crystal; space group; system; functional; N(E) within ~0.2 eV of E_F [states/eV per atom]
CuAl7; Pmmm; on the lattice of AgAl7; GAM; 0.390
NiCu₄Sn; F-43m; -; HSEsol; 0.458